Calculated properties

ZB GaAs, Ru_i center | DD-RSH-CAM | shortest Ru–Ga bond length, q = +2: 2.57 Å | shortest Ru–Ga bond length, q = +1: 2.54 Å | shortest Ru–Ga bond length, q = 0: 2.53 Å